ordered Ba$_{2}$Sn$_{0.5}$Si$_{0.5}$O$_{4}$ (Pm) by DFT-PBEsol (remark: doubtful: the cell and its end members may not have kept one structure) → enthalpy of mixing ΔH$_{mix}$ from the P21/m end members Ba$_{2}$SiO$_{4}$ and Ba$_{2}$SnO$_{4}$ 24.65 meV/atom